We ran r2SCAN meta-GGA on K2SeBr3Cl3 in R3m, rhombohedral (1/1 SL) (remark: doubtful) and found that its effective mass of electrons is 0.45 m_0.
We ran GGA-PBEsol on ordered SnS1.5Te0.5 in C2, monoclinic and found that its effective mass of electrons is 0.24 m_0.
We ran GGA-PBEsol on CsSnClBr2 in Pmmm, orthorhombic (remark: doubtful) and found that its effective mass of electrons is 0.96 m_0.
When ordered Cd0.75Zn0.25Te0.25S0.25Se0.5 in Pm, monoclinic (2/2 SL) is calculated with mBJ (remark: doubtful: the cells may differ in a second way, such as a distortion that only some of them made, so their differences needn't come from the stated change), the effective mass of electrons is 0.19 m_0.
We ran PBE+D3 on CaC2-type barium peroxide and found that its effective mass of electrons is 0.56 m_0.
When ordered Mg0.5Zn0.5S0.75Se0.25 in Cm, monoclinic (2/2 SL) is calculated with GGA-PBE, the effective mass of electrons is 0.20 m_0.
We ran r2SCAN meta-GGA on BiAlO3 in R3m, rhombohedral and found that its effective mass of electrons is 0.31 m_0.
We ran GGA-PBEsol on ordered Ge0.5Si0.5O2 in P2_1, monoclinic and found that its effective mass of electrons is 0.57 m_0.
We ran LDA (VWN) on ordered Hg0.5Zn0.5S in P3m1, trigonal (remark: doubtful: the gap is so narrow that the bands may be inverted) and found that its effective mass of electrons is 0.05 m_0.
When RbKNb2O6 in P4mm (1 + 1 superlattice) is calculated with BLYP (remark: doubtful), the effective mass of electrons is 0.50 m_0.
We ran GGA-PBE on GaPO4 in C2221 and found that its effective mass of electrons is 0.54 m_0.
When OsAsP in P2/m (1 + 1 superlattice) is calculated with DFT-LDA, the effective mass of electrons is 0.79 m_0.